DFT results

When gaseous Co(EtCp)F (name: (ethylcyclopentadienyl)fluorocobalt) is calculated with ωB97M-V//ωB97X-D3(BJ), the change in the anion's energy on relaxing from the neutral's geometry is -0.08 eV.